Q: What does r2SCAN+D3(BJ) give for BrS2Sb2ScSe2 (space group C2/m) (+1% uniaxial deformation along [010])?
A: The energy relative to the unstrained cell is 0.633 meV/atom and the uniaxial stress, positive in tension is 0.815 GPa.